## Ag5LiSb2O8 in P-4, no. 81
AM05 results
remark: doubtful: the cell and its end members may not have kept one structure
energy of mixing from Ag3SbO4 and Li3SbO4 in the P-43n structure: 3.569 meV/atom

## AgLi5Sb2O8 in P-4, no. 81
MACE-MPA-0 (machine-learned potential) results
remark: doubtful: the cell and its end members may not have kept one structure
energy of mixing from Ag3SbO4 and Li3SbO4 in the P-43n structure: 7.097 meV/atom